First-principles data

- Zr(NMe2)4 adsorbed on α-cristobalite SiO2(101) with 4.9 single silanols per nm², not dissociated, surface concentration 0.61E14 cm-2: HSE06-D3//r2SCAN+rVV10 (remark: the same calculation in r2SCAN+rVV10 missed its lab check; at best metastable, as a reacted form is lower in r2SCAN+rVV10) adsorption energy (negative if bound) -1.22 eV
- O2 adsorbed on Ru(0001) precovered with 5.9 C2H5 per nm², 1.02 nm² cell: RPBE//rev-vdW-DF2 (remark: the same calculation in rev-vdW-DF2 missed its lab check on clean surfaces; an adsorbed state may be short-lived) adsorption energy (negative if bound) -0.99 eV
- tBuNH2 adsorbed on bare Cu(111), coverage 1.14 per nm², intact: vdW-DF2 (remark: the same calculation in r2SCAN+rVV10 missed its lab check) adsorption energy (negative if bound) -0.67 eV
- 1,3-dimethylimidazol-2-ylidene adsorbed on hydroxylated α-Al2O3(0001), with 15.3 bridging OH per nm², not dissociated, surface concentration 0.73E14 cm-2: r2SCAN+rVV10 (remark: not checked against measurements) adsorption energy (negative if bound) -0.90 eV
- AlMe2(OiPr) adsorbed on Si(100)-(2×1), with one H on each dimer atom, not dissociated, surface concentration 0.85E14 cm-2: HSE06-D3//r2SCAN+rVV10 (remark: not checked against measurements; counts from the monomer, though the vapour can be largely dimers; at best metastable, as a reacted form is lower in r2SCAN+rVV10) adsorption energy (negative if bound) -0.69 eV
- SiHI3 on Si-terminated NbSi2(10-12): rev-vdW-DF2 (remark: this method missed its lab check; an adsorbate has partly split; some starts fell apart, so it may be short-lived) adsorption energy (negative if bound) -1.69 eV, formation energy (against HI(g), SiH4(g) and H2(g)) -3.70 eV
- Ru(EtCp)2 adsorbed on hydroxylated monoclinic HfO2(-111), with 2.3 terminal OH and 2.3 bridging OH per nm², not dissociated, surface concentration 0.76E14 cm-2: rev-vdW-DF2//r2SCAN+rVV10 (remark: not checked against measurements) adsorption energy (negative if bound) -0.87 eV
- AlBrI2 on Al-terminated Al3Ta(110): r2SCAN+rVV10//rev-vdW-DF2 (remark: the same calculation in rev-vdW-DF2 missed its lab check) adsorption energy (negative if bound) -2.70 eV, formation energy (against Al(s), HBr(g), HI(g) and H2(g)) -5.63 eV
- AlCl3 on the clean rutile GeO2(110) surface, not dissociated, surface concentration 0.93E14 cm-2: r2SCAN+rVV10 (remark: not checked against measurements; depends on the slab's thickness; counts from the monomer, though the vapour can be largely dimers) adsorption energy (negative if bound) -2.70 eV
- Ti(N(CH3)2)4 adsorbed on Si-terminated C49-TiSi2(021) (axes a < c < b): rev-vdW-DF2 (remark: this method missed its lab check) adsorption energy (negative if bound) -1.76 eV, formation energy (against Ti(s), CH4(g), NH3(g) and H2(g)) 4.04 eV
- HCl adsorbed on TiN(111), with a full layer of O in the places of the next N, and H on one O in three, coverage 1.08 per nm², intact: vdW-DF2 (remark: not checked against measurements; an idealized termination) adsorption energy (negative if bound) -0.44 eV
- adsorbed MoOBr4 on Mo(110): rev-vdW-DF2 (remark: this method missed its lab check; some starts fell apart, so it may be short-lived) adsorption energy (negative if bound) -6.52 eV, formation energy (against Mo(s), HBr(g), H2O(g) and H2(g)) -7.56 eV
- SiH(NMe2)3 adsorbed on fluorinated monoclinic ZrO2(-111), with 18.0 F per nm², not dissociated, surface concentration 0.75E14 cm-2: RPBE-D3//r2SCAN+rVV10 (remark: not checked against measurements; the surface is metastable, as it has a lower form) adsorption energy (negative if bound) -0.69 eV
- Si2H6 adsorbed on Ir(111) precovered with 7.8 Si per nm², 1.03 nm² cell: rev-vdW-DF2 (remark: this method missed its lab check on clean surfaces) adsorption energy (negative if bound) -0.34 eV